Simulation summary

1. reaction Mo(Cp)* → Mo(cyclo[CCHCHCHCH])* + H* on Si-terminated Mo5Si3(110): harmonic transition-state theory on rev-vdW-DF2 (remark: this method missed its lab check on barriers) log10 of the forward rate constant in s⁻¹ at 200 °C -1.6, log10 of the forward rate constant in s⁻¹ at 300 °C 0.8, log10 of the forward rate constant in s⁻¹ at 400 °C 2.5, log10 of the reverse rate constant in s⁻¹ at 300 °C, per site at unit coverages 5.4
2. 0.25 ML O(hcp)/Ru(0001)-(2×2), O atom (bonded to C, and to Ru of the surface; accepting an H bond from O) of intact adsorbed 2,2,6,6-tetramethyl-3,5-heptanedione (enol), coverage 0.57 per nm²: RPBE ΔSCF on r²SCAN+rVV10 geometries (remark: its lab check passed, but had no case like this) E_B(O 1s) (E_F = 0, calibrated to one experimental line) 531.17 eV
3. clean AlN(10-10), N atom (in C2H6N; bonded to 2 C, and to Al of the surface) of reacted HfCp(NMe2)3 (split into C9H17HfN2 (on Al and N) and C2H6N (on Al)), coverage 0.59 per nm²: PBEsol ΔSCF on r²SCAN+rVV10 geometries (remark: not checked against measurements; other products may be lower) N 1s CLS referenced to N bonded to 2 C and Hf in free CpHf(NMe2)3, average of 3 like atoms -0.63 eV
4. zinc-blende boron phosphide (F-43m, #216), Cr_B, neutral, 3 unpaired electrons: r²SCAN + T-matrix (remark: not checked against measurements; leaves out scattering by the defect's spin or reorientation; rough, as its electronic state depends on the k-points) frequency of the lowest phonon-scattering resonance, sharp or broad, determined from scattering phase shifts 2.2 THz
5. initially bare tetragonal SrTiO3(001), TiO2-ended, after replacing 5.0 O per nm² by 2 Br each, 1.21 nm² cell: HSE06//r²SCAN+rVV10 (remark: a rebuilt layer, which a real surface needn't reach) E_v of the slab's upper half relative to E_vac -7.15 eV, E_LUMO − E_vac for the upper half of the slab -4.48 eV
6. F impurity at the Sigma 11 (113) symmetric tilt boundary about [1-10] in fcc Al, substituting on the most open Al site, one solute atom per 0.93 nm²: DFT-r2SCAN (remark: this method missed its lab check; the solute relaxes over 1 Å off that site) segregation energy from its most stable form, off the lattice sites beside an empty Al site, in bulk Al (negative if bound) -0.28 eV
7. amorphous oxide of In and Ga in the atomic ratio 2:1, O atom (bonded to 2 In and 1 Ga; 2.93 Å from the defect) at interstitial H (charge -1; as H on metal; nearest metals In at 1.9 Å, In at 2.3 Å, Ga at 3.0 Å, Ga at 3.1 Å and In at 3.2 Å): HSE06 on r²SCAN geometries (remark: such values missed their lab check; a learned potential made the glass; usually not the lowest form at this charge) C_Q(¹⁷O) 6.25 MHz
8. amorphous HfO2 with 6.7 OH groups/nm², C atom (bonded to 3 H and C; one of 3 alike) of intact adsorbed tBuNH2, coverage 0.84 per nm²: r²SCAN ΔSCF on r²SCAN+rVV10 geometries (remark: not checked against measurements; one small patch, and a learned potential made the glass) core-level C 1s binding-energy shift (relative to C bonded to 3 H and C in gaseous tBuNH2) -0.83 eV, initial-state part of the C 1s shift (relative to C bonded to 3 H and C in gaseous tBuNH2) 0.39 eV, final-state (screening) part of the C 1s shift (relative to C bonded to 3 H and C in gaseous tBuNH2) -1.22 eV
9. amorphous SiO2 with 4.1 OH per nm², band of the antisymmetric deformation of CH3 bonded to N (2 modes per cell) at the reacting site after the step O-H* + (O)2Hf(NEtMe)2* → (O)3Hf(NEtMe)* + HNEtMe (earlier: Hf(NEtMe)4 binds at O-H and loses NEtMe as HNEtMe, then the grafted group loses NEtMe as HNEtMe to another O-H), 1.5 nm² cell: r²SCAN+rVV10 (remark: such values missed their lab check in r2SCAN+rVV10; one small patch, and a learned potential made the glass; the product may have lower forms) intensity-weighted ⟨ν̃_harm⟩ 1491 1/cm, harmonic wavenumber with deuterium substituted for hydrogen 1070 1/cm
10. initially clean Mo(100) after adsorption of 5.1 H atoms per nm², 0.79 nm² cell: RPBE//r²SCAN+rVV10 (remark: a rebuilt layer, which a real surface needn't reach; r2SCAN+rVV10 missed its lab check on level shifts; r2SCAN+rVV10's magnetism here may be an artefact) electronic work function 4.32 eV, work function shift with respect to the unmodified surface 0.41 eV
11. bare TiO2(110) in the rutile structure, ordered monolayer of C6H6O (R-OH → RO* + H*, R = phenyl, H* on a surface anion), 3.49 molecules per nm², 2 per cell: rev-vdW-DF2 (remark: this kind of calculation missed its lab check; sensitive to the slab's thickness) d_SAM (top uncoated-surface atom to top adsorbate atom, excl. H) 4.1 angstrom
12. bare wurtzite ZnO(10-10), ordered monolayer of the amine C12H27N (R-NH2 → RNH2*, R = dodecyl), 4.47 molecules per nm², 3 per cell: r²SCAN+rVV10 on rev-vdW-DF2 geometries (remark: this kind of calculation missed its lab check; such changes were mostly too negative) coating-induced vacuum level shift without band bending -2.62 eV
13. the reaction Al(CH3)2Cl* → Al(CH3)2* + Cl* on Al-terminated NiAl(100): RPBE//rev-vdW-DF2 (remark: this method puts whole depositions too far uphill) ΔE_r (each adsorbed species calculated separately) -0.27 eV
14. Ge(111), with one H on each top Ge atom, ordered monolayer of the alkyne C6H10 (Ge-H* + R-C≡CH → Ge-CH=CHR*, R = butyl), 4.81 molecules per nm², 2 per cell: optB88-vdW on rev-vdW-DF2 geometries (remark: this kind of calculation missed its lab check; such changes were mostly too negative) coating-induced vacuum level shift without band bending -1.08 eV
15. monoclinic ZrO2 (P21/c), Ge on Zr's site next to Nb on Zr's site, charge +1: DFT-r2SCAN 2-atom average of the O net atomic charge (Bader) at 3.0 Å from the defect center -1.28 e, 2-atom average of the Zr net atomic charge (Bader) at 3.1 Å from the defect center 2.67 e, Bader charge on a single O atom at 3.1 Å from the defect centre -1.30 e, Bader charge on a single O atom at 3.2 Å from the defect centre -1.32 e, 2-atom average of the O net atomic charge (Bader) at 3.8 Å from the defect center -1.32 e, Bader charge on a single Zr atom at 4.4 Å from the defect centre 2.67 e
16. gas-phase reaction VCl4 → VCl3 + Cl: a collision-limit estimate on CCSD(T)//PBE0-D3(BJ) (remark: not checked against measurements; the program warned about an electronic state) log10 of an upper bound on the high-pressure rate constant in s⁻¹ at 200 °C -15.5, log10 of an upper bound on the high-pressure rate constant in s⁻¹ at 300 °C -9.8, log10 of an upper bound on the high-pressure rate constant in s⁻¹ at 400 °C -5.8